Computed values

Q: What does HSE give for AlMg2NaSeS3 in #8?
A: The NaMg2AlS4–NaMg2AlSe4 mixing energy (I-42m endmembers as reference) is 2.772 meV per atom.

Q: What does GGA-PBEsol give for Au2MgBa in #166?
A: The average volume per atom is 26.0 A^3/atom.

Task: estimate the r2SCAN+rVV10 result for an Ag substitutional on Ni (next to 3 Al, 1 Cu, 3 Ni and 4 Ti) in Al2CuNi3Ti2 in #156 (substituted fraction x = 1/12).
Answer: DOS near EF (about ±0.4 eV) 0.516 states/eV per atom

Q: What does r²SCAN give for NbTaSr2O7 in #38?
A: The electron band mass is 0.77 m0.